Q: What does DFT-r2SCAN give for tetragonal Au₄PtY₅ (space group P4/mmm)?
A: The L* value is 68, the a* is 9, the b* value is 12 and the chroma (C*ab) is 15.

Task: estimate the DFT-HSE06 result for triclinic MgAgBr₄ (space group P-1).
Answer: largest sphere-integrated Ag moment magnitude 0.31 μB and largest sphere-integrated Br moment magnitude 0.13 μB

Q: What does DFT-r2SCAN give for Y5NbN6 (space group C2/m)?
A: The DOS at EF is 0.23 per eV per atom.

Task: estimate the DFT-r2SCAN result for tetragonal HfGaSe (space group P4/nmm).
Answer: optical absorption per unit volume of a small spherical particle in water between 400 and 700 nm 14 μm²/μm³ and optical absorption per unit volume of a small spherical particle in water between 700 and 1350 nm 9.1 μm²/μm³

Q: What does DFT-r2SCAN give for triclinic VLa₂LiO₆ (space group P-1)?
A: The C44 is 35.9 GPa, the C55 is 34.1 GPa, the C66 is 42.5 GPa, the C14 is -2.2 GPa, the C15 is 11.8 GPa and the C16 is 11.7 GPa.

Task: estimate the DFT-r2SCAN result for orthorhombic CuGdPbS₃ (space group Cmcm).
Answer: electron effective mass mn* (density of states) 4.4 m_e, effective density of states in the conduction band at 300 K 2.3e+20 cm⁻³, splitting between the lowest CB and the next like-spin CB 0.00 eV, effective hole mass 2.1 m_e, m*_DOS,h 3.1 m_e and effective valence band density of states (300 K) 1.3e+20 cm⁻³

Task: estimate the DFT-r2SCAN result for monoclinic AgCuY (space group C2/m) (remark: metallic, and in good metals electrons carry most of the heat).
Answer: electronic thermal conductivity from the Wiedemann–Franz law at 300 K 41 W/m-K, ratio of bulk modulus to shear modulus 2.88, longitudinal sound velocity vL 4.17 km s⁻¹, shear wave velocity 2.03 km s⁻¹, Debye velocity 2.28 km s⁻¹, Debye temperature (ΘD) 252 K and theoretical minimum κL 0.63 W/m-K

Task: estimate the r²SCAN+U+rVV10 result for C4H8CrO5 (space group C2/c).
Answer: average partial charge on chromium by Bader partitioning 1.47 e, average partial charge on hydrogen by Bader partitioning 0.21 e, average partial charge on carbon by Bader partitioning 0.81 e and average partial charge on oxygen by Bader partitioning -1.27 e

Task: estimate the r²SCAN shifted to the HSE06 gap with spin–orbit coupling result for monoclinic CdBiO₂I (space group P2₁/m).
Answer: refractive index extrapolated to infinite wavelength 2.32, clamped-ion dielectric permittivity ε(∞) 5.40, refractive index at 589 nm 2.46, Δn(λ → ∞) 0.119, birefringence Δn at 589 nm 0.139 and Abbe no. 12

Task: estimate the r²SCAN+rVV10 result for tetragonal BiPt₄Ba₂Sb₃ (space group P-4m2).
Answer: average partial charge on barium by Bader partitioning 1.30 e, average partial charge on platinum by Bader partitioning -0.98 e, average partial charge on bismuth by Bader partitioning 0.40 e and average partial charge on antimony by Bader partitioning 0.30 e

Q: What does DFT-r2SCAN give for ScMnCoB2 (space group I-4m2) (remark: metallic, and in good metals electrons carry most of the heat)?
A: The ratio of bulk modulus to shear modulus is 1.80, the longitudinal sound velocity vL is 7.49 km s⁻¹, the shear wave velocity is 4.23 km s⁻¹, the Debye velocity is 4.71 km s⁻¹, the Debye temperature (ΘD) is 639 K and the theoretical minimum κL is 1.8 W/m-K.

Q: What does DFT-r2SCAN give for orthorhombic CoCrHf (space group Imma)?
A: The L* value is 80, the a* is -1, the b* value is 0.00 and the chroma (C*ab) is 1.

Q: What does DFT-r2SCAN give for hexagonal SnInZr₆ (space group P-6m2)?
A: The unscreened intraband plasma energy is 2.59 eV, the minimum unscreened plasma energy over polarizations is 2.03 eV, the lowest plasmon excitation energy is 16.49 eV, the solar-weighted absorptance of an optically thick sample is 40 %, the luminous transmittance of a 10 nm thick film is 22 % and the width of the hyperbolic frequency range is 0.00 eV.

Task: estimate the DFT-HSE06 result for monoclinic W₂Nd₂O₉ (space group P2₁/c) (remark: 4f levels left out).
Answer: theoretical energy gap 4.79 eV

Task: estimate the DFT-r2SCAN result for tetragonal Ga₉Zr₂Y (space group P4/mmm).
Answer: ωp 5.95 eV, Fermi-surface rms average of vF 8.72 ×10⁵ m/s, product of resistivity and mean free path 13.1 ×10⁻¹⁶ Ω m², minimum plasma frequency 5.93 eV, largest principal value of ωp 5.98 eV and best-axis ρλ 12.9 ×10⁻¹⁶ Ω m²

Q: What does DFT-r2SCAN give for monoclinic Zr₂Sc₃YN₆ (space group C2/m)?
A: The optical absorption per unit volume of a small spherical particle in water between 400 and 700 nm is 9.8 μm²/μm³ and the optical absorption per unit volume of a small spherical particle in water between 700 and 1350 nm is 34 μm²/μm³.

Q: What does r²SCAN+rVV10 give for monoclinic Y₄SiSbTe₂ (space group P2/m)?
A: The Fermi-level DOS including spin-orbit effects is 0.26 per eV per atom.

Q: What does DFT-r2SCAN give for monoclinic TlH₂PO₄ (space group P2₁/c)?
A: The energy separation ΔE to the next valence band is 0.00 eV.

Task: estimate the DFT-r2SCAN result for hexagonal PtScSi (space group P-62m).
Answer: cell volume per atom 16.2 A^3/atom

Q: What does r²SCAN+rVV10 give for CuC3N3H4Br (space group P-1)?
A: The energy above the hull (EAH) is 232 meV atom⁻¹, the E_coh per atom is 4.45 eV per atom and the mass density is 2.66 g/cm^3.

Q: What does DFT-r2SCAN give for orthorhombic RhNiY₆ (space group Pmc2₁)?
A: The closest Y–Rh contact distance is 2.71 Å and the closest Y–Ni contact distance is 2.74 Å.

Q: What does DFT-r2SCAN give for orthorhombic AuPt₂Sc₅ (space group Pbam)?
A: The L* value is 73, the a* is 2, the b* value is 10 and the chroma (C*ab) is 11.

Q: What does DFT-r2SCAN give for cubic Al₂Ni₆Dy₃ (space group Im-3m)?
A: The optical absorption per unit volume of a small spherical particle in water between 400 and 700 nm is 18 μm²/μm³ and the optical absorption per unit volume of a small spherical particle in water between 700 and 1350 nm is 4.6 μm²/μm³.

Task: estimate the DFT-r2SCAN result for orthorhombic Zn₃Sr₃Ge₂ (space group Cmcm).
Answer: occupation n_3d per Zn atom 10, barycentre of the filled part of the Zn 3d band referenced to the Fermi energy -7.34 eV, occupation n_4s per Ge atom 1.7, barycentre of the filled part of the Ge 4s band referenced to the Fermi energy -8.16 eV, occupation n_4p per Ge atom 4.2 and barycentre of the filled part of the Ge 4p band referenced to the Fermi energy -1.89 eV

Q: What does DFT-r2SCAN give for monoclinic KZn₄B₃O₉ (space group P2/c)?
A: The effective hole mass along a direction tilted 2° from the normal to the b–c plane is 2.3 m_e, the hole eff. mass (b direction) is 3.9 m_e and the mh at 2° to [001] is 19 m_e.

Q: What does r²SCAN+rVV10 give for CsNa2CuCl4 (space group Cmcm)?
A: The electron effective mass mn* (density of states) is 0.41 m_e, the effective density of states in the conduction band at 300 K is 6.7e+18 cm⁻³, the ΔE to next CB is 0.63 eV, the effective hole mass is 6.7 m_e, the m*_DOS,h is 14 m_e and the effective valence band density of states (300 K) is 1.3e+21 cm⁻³.

Task: estimate the DFT-r2SCAN result for tetragonal InZn₂Ti (space group P4/mmm).
Answer: interband contribution to ε2 at 3 eV 8.7 and interband contribution to ε2 at 5 eV 15

Q: What does r²SCAN+rVV10 give for the 237Np Mössbauer spectrum of Rb3Np3ZrSe8 (space group R-3m)?
A: The isomer shift (IS) at the Np site relative to NpAl₂ is 23 mm/s.

Task: estimate the DFT-r2SCAN result for monoclinic CdCu₂SiTeSe₃ (space group Cm).
Answer: C46 -0.8 GPa

Task: estimate the DFT-r2SCAN result for hexagonal CuTh₂Si₃ (space group P-6m2).
Answer: absolute value of eQV_zz/h at the copper nucleus 23.1 MHz and max. NQR freq. (Cu) 11.6 MHz

Q: What does DFT-r2SCAN give for Sr2NiRhGa4 (space group Amm2)?
A: The closest Ni–Ga contact distance is 2.44 Å, the closest Rh–Ga contact distance is 2.54 Å, the closest Sr–Ni contact distance is 3.00 Å and the closest Sr–Rh contact distance is 3.02 Å.

Q: What does DFT-r2SCAN give for trigonal V₂PaAgO₈ (space group P-3m1)?
A: The heat of formation is -2.58 eV per atom.